Simulation summary

[SevenNet-l3i5 (machine-learned potential)] Ni5GeAs (P4/mmm): incompressibility = 163 GPa